When a regular Si-O bond near the interface of SiO2 on Si(001) (0.7 Å into the amorphous SiO2 from interface 1, total charge 0, reaction: among the atoms of Si-O + H2O, a step that breaks O-H and forms Si-O and O-H) is calculated with r²SCAN+rVV10 (remark: one path at one site in one model; a more direct path may be much lower; not checked against measurements), the energy of the transition state relative to the neutral site alone and H2O in the gas is 1.08 eV.

When a regular Al-O bond near the interface of Al2O3 on Al0.25Ga0.75N(0001) (1.6 Å into the amorphous Al2O3 from interface 1, the Ga face, (0001), of Al0.25Ga0.75N against Al2O3, total charge 0, reaction: among the atoms of Al-O + H2O, a step that breaks Ga-O, O-Al, O-Al, Al-O and O-H and forms Ga-O, Al-O, O-H, O-Al, Al-O, Al-O and Al-O) is calculated with r²SCAN (remark: one path at one site in one model; a more direct path may be much lower; more than one step, with one saddle converged; not checked against measurements), the energy of the transition state relative to the neutral site alone and H2O in the gas is 1.99 eV.